DFT results

In the lab, ZnO (P63mc) shows a defect level below the conduction band of 37 meV (for H, donor, interstitial) and a defect level below the conduction band of 53 meV, or 0.053 eV (for H, donor, bond-centred interstitial). DFT-HSE06 gives an interstitial H atom in ZnO in No. 216 a (0/+1) CTL above the VBM of 2.37 eV and a (0/+1) CTL below the CBM of 0.03 eV.
r2SCAN+rVV10 with HSE06 band edges predicts that interstitial Al in CaAl2Te4 in No. 125 (remark: further charges may be stable) has a (+1/+2) CTL above the VBM of 0.28 eV, a (+1/+2) CTL below the CBM of 1.70 eV, a (0/+1) CTL above the VBM of 1.95 eV and a (0/+1) CTL below the CBM of 0.03 eV.
DFT-HSE06 gives an interstitial H atom in Ba2MgC6O6N6 in No. 148 a (−1/+1) CTL above the VBM of 3.87 eV and a (−1/+1) CTL below the CBM of 1.82 eV.
DD-RSH-CAM predicts that the S vacancy in galena (PbS) (remark: further charges may be stable) has a (+1/+2) CTL above the VBM of 0.57 eV, a (+1/+2) CTL below the CBM of 0.00 eV, a (0/+1) CTL above the VBM of 0.57 eV and a (0/+1) CTL below the CBM of 0.00 eV.